DFT-r2SCAN predicts that Ca$_2$Pd$_7$ZnP$_3$ [I$\bar{4}$m2] has a ρλ product along the least favorable axis of 135 ×10⁻¹⁶ Ω m².
DFT-r2SCAN predicts that IrPtGa$_2$ [P4/mmm] has a ρλ product along the least favorable axis of 16.0 ×10⁻¹⁶ Ω m².
r2SCAN+rVV10 predicts that Y$_2$MgSe [R$\bar{3}$m] has a ρλ product along the least favorable axis of 21.2 ×10⁻¹⁶ Ω m².
DFT-r2SCAN gives MgNiCu$_2$ [I4/mmm] a ρλ product along the least favorable axis of 9.54 ×10⁻¹⁶ Ω m².
DFT-r2SCAN predicts that CaPd4AuSn2 [R-3m] has a ρλ product along the least favorable axis of 28.0 ×10⁻¹⁶ Ω m².
DFT-r2SCAN predicts that Ca$_8$B$_3$N$_8$ [C2/m] has a ρλ product along the least favorable axis of 443 ×10⁻¹⁶ Ω m² and a spin polarization P of the electric current of -64 %.
DFT-r2SCAN gives Ca5Au2Zn [I4/mcm] a ρλ product along the least favorable axis of 24.1 ×10⁻¹⁶ Ω m².
DFT-r2SCAN gives SrAuIn$_2$ [Cmcm] a ρλ product along the least favorable axis of 28.7 ×10⁻¹⁶ Ω m².
DFT-r2SCAN predicts that SmMgPt [P$\bar{6}$2m] has a ρλ product along the least favorable axis of 21.5 ×10⁻¹⁶ Ω m².
DFT-r2SCAN gives CaYNi8C2 [P6/mmm] a ρλ product along the least favorable axis of 17.8 ×10⁻¹⁶ Ω m².
DFT-r2SCAN gives Pt$_6$CuGa$_2$ [P4$_2$/mnm] a ρλ product along the least favorable axis of 13.8 ×10⁻¹⁶ Ω m².
DFT-r2SCAN gives Dy$_2$Pd$_2$Cd [P4/mbm] a ρλ product along the least favorable axis of 16.4 ×10⁻¹⁶ Ω m².
DFT-r2SCAN predicts that La$_2$Pd$_6$GeB [R$\bar{3}$m] has a ρλ product along the least favorable axis of 29.2 ×10⁻¹⁶ Ω m².
DFT-r2SCAN predicts that Ba4RhO [Cmcm] has a ρλ product along the least favorable axis of 167 ×10⁻¹⁶ Ω m².
DFT-r2SCAN gives Mg3Ag2Au4 [C2/c] a ρλ product along the least favorable axis of 19.1 ×10⁻¹⁶ Ω m².
DFT-r2SCAN predicts that ZrRhPdZn [I$\bar{4}$m2] has a ρλ product along the least favorable axis of 41.8 ×10⁻¹⁶ Ω m².
DFT-r2SCAN predicts that V$_4$PtGa [Cmc2$_1$] has a ρλ product along the least favorable axis of 48.5 ×10⁻¹⁶ Ω m².
r2SCAN+rVV10 gives Na$_3$PoS$_2$ [Ibam] a ρλ product along the least favorable axis of 249 ×10⁻¹⁶ Ω m².
DFT-r2SCAN gives LaAu$_2$Sn$_3$ [C2/m] a ρλ product along the least favorable axis of 43.1 ×10⁻¹⁶ Ω m².
DFT-r2SCAN predicts that YPd4Au7 [P-1] has a ρλ product along the least favorable axis of 18.2 ×10⁻¹⁶ Ω m².
DFT-r2SCAN predicts that Y$_3$Mn$_2$C$_6$ [P6$_3$/m] has a ρλ product along the least favorable axis of 36.7 ×10⁻¹⁶ Ω m² and a spin polarization P of the electric current of -7 %.
DFT-r2SCAN gives Y$_4$AuSeS$_2$ [P2/m] a ρλ product along the least favorable axis of 25.6 ×10⁻¹⁶ Ω m².
DFT-r2SCAN predicts that EuCu$_4$As$_2$ [R$\bar{3}$m] has a ρλ product along the least favorable axis of 22.2 ×10⁻¹⁶ Ω m² and a spin polarization P of the electric current of 11 %.
r2SCAN+rVV10 predicts that Ba2La2Bi2P [I4/mmm] has a ρλ product along the least favorable axis of 79.1 ×10⁻¹⁶ Ω m².
DFT-r2SCAN gives Ba$_2$Zn$_4$GaSn$_3$ [P$\bar{4}$m2] a ρλ product along the least favorable axis of 65.3 ×10⁻¹⁶ Ω m².
DFT-r2SCAN predicts that Ca$_2$Pd$_4$AlGe$_3$ [P$\bar{4}$m2] has a ρλ product along the least favorable axis of 23.4 ×10⁻¹⁶ Ω m².
DFT-r2SCAN gives La$_2$Ge$_3$ [P$\bar{1}$] a ρλ product along the least favorable axis of 61.4 ×10⁻¹⁶ Ω m².
DFT-r2SCAN gives TiTa$_4$W$_3$ [Pmmm] a ρλ product along the least favorable axis of 13.5 ×10⁻¹⁶ Ω m².
DFT-r2SCAN predicts that SrPt6B2 [P6/mmm] has a ρλ product along the least favorable axis of 15.7 ×10⁻¹⁶ Ω m².
r2SCAN+rVV10 gives BaSr$_3$Pt [Pmn2$_1$] a ρλ product along the least favorable axis of 97.6 ×10⁻¹⁶ Ω m².
DFT-r2SCAN predicts that LaRuPF [P4/nmm] has a ρλ product along the least favorable axis of 73.5 ×10⁻¹⁶ Ω m² and a spin polarization P of the electric current of 7 %.
DFT-r2SCAN gives YPt$_3$Sb [I4mm] a ρλ product along the least favorable axis of 20.6 ×10⁻¹⁶ Ω m².